{"formula": "wurtzite-type AlN with zinc substituted on 8.33% and titanium on 8.33% of the cation sites", "case": "(0001) film at 0% biaxial strain, one quasi-random Al40Zn4Ti4N48 cell, lowest unconstrained path found for polarization reversal in 48 formula units", "xc": "LDA", "remark": "not checked against measurements", "polarization reversal barrier [meV per formula unit]": 82.7}
{"formula": "gas-phase abstraction Rh(MeCp)(chd) + F → Rh(cyclo[C(CH2)CHCHCHCH])(chd) + HF", "case": "chd: 1,3-cyclohexadiene", "xc": "r2SCAN-D4//ωB97X-D3(BJ)", "remark": "the same calculation in ωB97M-V missed its lab check on transition metals' reaction enthalpies", "reaction enthalpy ΔHr (298 K) [kJ mol⁻¹]": -195.4}
{"formula": "an O vacancy with added N near the interface of amorphous HfO2 on amorphous In3GaZn2O8", "case": "0.5 Å into the amorphous In3GaZn2O8 from interface 2", "xc": "TASK", "remark": "one site in one model; the glass itself may hold the carrier; includes a wider rearrangement of the stack; the same calculation in HSE06 missed its lab check", "E(+4/+1) − EV, with EV of amorphous In3GaZn2O8 [eV]": 0.56}
{"formula": "CuAu-I ordered InGaAs2", "sg": "P-4m2", "case": "S on As's site next to a vacancy of Ga, an ordered alloy, in its lowest form at each charge", "xc": "HSE06", "remark": "not checked against measurements", "defect level E(-1/-2) − Ev, hydrostatic strain with ΔV/V₀ = -1.5% [eV]": 0.351, "defect level E(-1/-2) − Ev, hydrostatic strain with ΔV/V₀ = +1.5% [eV]": 0.382, "thermodynamic transition level ε(-1/-2) relative to the valence band maximum under -2% biaxial strain in the (001) plane [eV]": 0.240, "thermodynamic transition level ε(-1/-2) relative to the valence band maximum under +2% biaxial strain in the (001) plane [eV]": 0.439, "ε(-1/-2) − E_VBM for the lowest-energy orientation under uniaxial stress along tetragonal [100] at -1% strain [eV]": 0.288, "ε(-1/-2) − E_VBM for the lowest-energy orientation under uniaxial stress along tetragonal [100] at +1% strain [eV]": 0.352}